Formula, Space group, Case, Method, Mean density of states in a window of roughly ±0.2 eV centred on EF [states/eV per atom]
Mg2Rh(10-10) surface, No. 189, 19.4 Å thick, GGA-PBEsol, 0.359